{"formula": "H_i defect in amorphous In-Sn oxide, cation ratio In:Sn = 5:1", "case": "155-atom cell, configuration 2, Fermi energy at the conduction band edge, ½H₂ reference", "xc": "DFT-HSE06", "remark": "a learned potential made the glass; the activation energy is too high, to judge by measurements on In-Ga-Zn oxides", "E_f + E_m (lowest formation energy, long-range migration barrier), q = +1 [eV]": -0.42}
{"formula": "hydrogen interstitial (H_i) in a-In-Hf-Zn-O with In:Hf:Zn = 3:1:2", "case": "mean over samples, Fermi level at the conduction band minimum, against ½H₂", "xc": "DFT-r2SCAN", "remark": "a learned potential made the glass; the activation energy is too high, to judge by measurements on In-Ga-Zn oxides", "E_f + E_m (lowest formation energy, long-range migration barrier), q = +1 [eV]": 0.29}
{"formula": "hydrogen interstitial (H_i) in a-In-Ga-Zn-O with In:Ga:Zn = 1:2:1", "case": "171-atom cell, configuration 8, Fermi energy at the conduction band edge, ½H₂ reference", "xc": "DFT-HSE06", "remark": "a learned potential made the glass; the activation energy is too high, to judge by measurements", "E_f + E_m (lowest formation energy, long-range migration barrier), q = +1 [eV]": 0.41}
{"formula": "interstitial H in amorphous InGaZnO4 of low density (4.75 g/cm³)", "case": "mean over samples, Fermi level at the conduction band minimum, against ½H2", "xc": "DFT-HSE06", "remark": "a learned potential made the glass; the activation energy is too high, to judge by measurements", "E_f + E_m (lowest formation energy, long-range migration barrier), q = +1 [eV]": 0.49}
{"formula": "hydrogen interstitial (H_i) in a-In-Ga-Zn-O with In:Ga:Zn = 1:1:4", "case": "mean over samples, Fermi level at the conduction band minimum, against ½H₂", "xc": "HISS", "remark": "a learned potential made the glass; the activation energy is too high, to judge by measurements", "E_f + E_m (lowest formation energy, long-range migration barrier), q = +1 [eV]": 0.63}
{"formula": "hydrogen interstitial (H_i) in a-In-Ga-Zn-O with In:Ga:Zn = 3:2:1", "case": "174-atom cell, configuration 1, Fermi energy at the conduction band edge, ½H₂ reference", "xc": "HISS", "remark": "a learned potential made the glass; the activation energy is too high, to judge by measurements", "E_f + E_m (lowest formation energy, long-range migration barrier), q = +1 [eV]": 0.51}
{"formula": "H_i defect in amorphous In-W oxide, cation ratio In:W = 5:1", "case": "mean over samples, Fermi level at the conduction band minimum, against ½H₂", "xc": "HSE06 (relaxed in HSE06)", "remark": "a learned potential made the glass; the activation energy is too high, to judge by measurements on In-Ga-Zn oxides", "E_f + E_m (lowest formation energy, long-range migration barrier), q = +1 [eV]": 0.50}
{"formula": "H_i defect in amorphous In-Zn oxide, cation ratio In:Zn = 1:2", "case": "156-atom cell, configuration 6, Fermi energy at the conduction band edge, ½H₂ reference", "xc": "DFT-r2SCAN", "remark": "a learned potential made the glass; the activation energy is too high, to judge by measurements", "E_f + E_m (lowest formation energy, long-range migration barrier), q = +1 [eV]": -0.13}
{"formula": "interstitial H in amorphous In-Si oxide (In:Si = 5:1)", "case": "155-atom sample no. 5, Fermi level at the conduction band minimum, against ½H2", "xc": "HSE06 (relaxed in HSE06)", "remark": "a learned potential made the glass; the activation energy is too high, to judge by measurements on In-Ga-Zn oxides", "E_f + E_m (lowest formation energy, long-range migration barrier), q = +1 [eV]": 0.10}
{"formula": "interstitial H in amorphous In-Si-Zn oxide (In:Si:Zn = 3:1:2)", "case": "145-atom sample no. 3, Fermi level at the conduction band minimum, against ½H2", "xc": "HISS", "remark": "a learned potential made the glass; the activation energy is too high, to judge by measurements on In-Ga-Zn oxides", "E_f + E_m (lowest formation energy, long-range migration barrier), q = +1 [eV]": 0.54}